DFT results

Compound; Symmetry; System; Theory; E_vac − E_CBM [eV]
(112̄0) In₂GaAsSb₂ surface; #156; 6.7 Å thick film; DFT-PBE; 4.37